formula & space group & functional & result \\
\hline
Pd6 Pt7 Y4 & #229 & r2SCAN & 4d orbital population per Y atom (occupied states) 1.9; barycentre of the filled part of the Y 4d band referenced to the Fermi energy -3.07 eV; 4d orbital population per Pd atom (occupied states) 9.3; barycentre of the filled part of the Pd 4d band referenced to the Fermi energy -2.94 eV; 5d orbital population per Pt atom (occupied states) 9.1; barycentre of the filled part of the Pt 5d band referenced to the Fermi energy -3.04 eV \\
Gd1 Ir1 O6 Sr2 & #12 & r2SCAN & average volume per atom 14.0 Å3/atom \\